Cr3(BO3)2 (Pnnm) by HSE06 → net magnetization 0.00 μB per atom
ZrPdSn (F-43m) by r2SCAN → net magnetization 0.00 μB per atom
KNb6Ga2Sn2Sb4 (P6/mmm) by r2SCAN+rVV10 → net magnetization 0.00 μB per atom
Be18ScHf17NbTe18 (Pmm2) by r2SCAN → net magnetization 0.00 μB per atom
TaNb2O3 (P4/mmm) by r2SCAN → net magnetization 0.00 μB per atom
Li6WO6 (R-3) by PBEsol → net magnetization 0.00 μB per atom
NiIrSb2 (P-3m1) by r2SCAN → net magnetization 0.00 μB per atom
Ba16Ru3O20 (Immm) by r2SCAN (remark: the magnetic order is undecided) → net magnetization 0.00 μB per atom